Calculated properties

W₂C (ditungsten carbide) (P3̄1m, No. 162), N trapped at a vacancy of C, the lowest of the inequivalent C sites, N next to 6 W | DFT (r2SCAN) | nearest N–W separation 2.11 Å | d(N–V_C) with the vacancy at the nearest ideal C site 0.00 Å